Compound, Space group, System, expt., Functional, Remark, Result
CsIF, I4/mmm, -, -, HISS, -, calculated energy gap 3.3 eV
tetragonal Rb₂OsO₄, I4̄2m, -, -, MACE-MPA-0 (machine-learned potential), doubtful: it relaxed to a cell whose proportions differ from the given one's by over 8%, atomic volume 26 Å³/atom
chalcopyrite magnesium silicon arsenide, -, "rhenium-for-magnesium substitution, substituted fraction x = 1/16", -, SCAN+rVV10, -, total magnetization of the cell 1 Bohr magnetons; largest on-site spin moment 0.642 Bohr magnetons
tetragonal ZrCo₂Ni₄, I4/mmm, "(101) slab, 7.3 Å thick film", -, PET-OMat-S (machine-learned potential), -, surface energy per unit area 2.2 J/m2
orthorhombic Au₂Cu₃, Immm, -, -, SG4, doubtful: it includes the strain energy of another functional's geometry, formation energy per atom 0.0 eV atom⁻¹
Ba5As2, C2/c, "Sr substituting for Ba (4-fold site), 5% Sr", -, DFT-PBEsol, -, electronic density of states near the Fermi level (within about 0.4 eV) 0.966 states/eV per atom
cubic Ba₂CrNbO₆, Fm3̄m, -, -, hybrid DFT (HSE06), not the ground state, calculated largest spacing between adjacent energy levels near the Fermi level 3.474 eV; calculated E_gap (HOMO-LUMO) 3.474 eV; largest on-site spin moment 2.601 Bohr magnetons
tetragonal Gd₂CoAl₄Ge₂, I4/mmm, -, -, DFT-PBEsol, -, formation energy per atom -0.7 eV atom⁻¹
monoclinic SrPbTi₂O₆, C2/m, -, Pb0.5Sr0.5TiO3 (alloy): optical gap = 3.55 eV (film), DD-r²SCANH, -, calculated largest spacing between adjacent energy levels near the Fermi level 4.668 eV; calculated E_gap (HOMO-LUMO) 4.668 eV
half-Heusler ScRhTe, -, -, -, HSEsol, -, calculated largest spacing between adjacent energy levels near the Fermi level 0.953 eV; calculated E_gap (HOMO-LUMO) 0.953 eV
rhombohedral YLuSc₂O₆, R3, "neutral vacant oxygen site (site 2 of 2), supercell of 40 atoms", -, hybrid DFT (HSE06), -, calculated largest spacing between adjacent energy levels near the Fermi level 3.622 eV; calculated E_gap (HOMO-LUMO) 2.272 eV
Rb5ClI4, Immm, "(100) surface, 10.0 Å film", -, DFT (r2SCAN), -, ionization potential 5.5 eV
monoclinic MgPb₆S₇, C2/m, "(100) slab, 12.9 Å thick film", -, LAK, -, ionization potential 4.7 eV
IrCoCuAl, F-43m, "(110) surface, 8.2 Å film", -, DFT-PBEsol, -, electronic density of states near the Fermi level (within about 0.2 eV) 1.092 states/eV per atom; spin polarisation of the electronic states near the Fermi level -58.84 %; largest on-site spin moment 1.477 Bohr magnetons
tetragonal MgNiP, P4/nmm, "aluminum-for-magnesium substitution, substituted fraction x = 1/16", -, DFT-PBEsol, -, electronic density of states near the Fermi level (within about 0.4 eV) 0.508 states/eV per atom
orthorhombic ZrNbMo, Imma, -, -, hybrid DFT (HSE06), -, bulk modulus B_0 176 GPa
trigonal ZrCl (zirconium monochloride), P3̄m1, "2D form, 1L nanosheet", -, rVV10, -, calculated energy gap 0.0 eV
monoclinic PbO₂ (lead dioxide), C2/m, "(001) slab, 8.4 Å thick film", -, r²SCAN+rVV10, -, surface energy per unit area 1.0 J/m2
orthorhombic K₂TaNbO₆, Imm2, -, KTa0.5Nb0.5O3 (alloy): band gap = 3.6 eV, HSEsol, -, calculated energy gap 3.4 eV
orthorhombic LiFePO₄ (lithium iron phosphate), Cmcm, "gallium-for-iron substitution, substituted fraction x = 1/4", -, DFT (r2SCAN), -, a-axis length 5.535 angstrom; b lattice parameter 8.232 angstrom; cell length c 6.084 angstrom; average bond length at the dopant site (6 nearest neighbors) 2.029 angstrom; volumetric strain based on volume per atom -1.678 %
orthorhombic Hf₂TaNbGe₂, Immm, "zirconium-for-hafnium substitution, substituted fraction x = 1/10", -, r²SCAN-L, -, electronic density of states near the Fermi level (within about 0.4 eV) 0.477 states/eV per atom
orthorhombic Sr₂PdO₄, Pbam, "(010) slab, 9.8 Å thick film", -, r²SCAN+D3(BJ)-ATM, -, surface energy per unit area 1.7 J/m2
rhombohedral B₄PAsSb₂, R3m, "(112̄0) slab, 3.5 Å thick film", -, hybrid DFT (HSE06), -, ionization potential 5.8 eV
CaInGe, P63/mmc, "neutral Ca-on-In antisite, 36-atom cell, from the pure elements", -, PET-OMat-S (machine-learned potential), -, formation energy 0.4 eV